Simulation summary

DFT (PBEsol) gives ordered Sc0.6In0.2Al0.2N (space group #160) a bulk modulus of 213 GPa.